DFT (r2SCAN) gives AgZnVO4 (I-4, No. 82) a formation energy per atom of -1.82 eV atom⁻¹.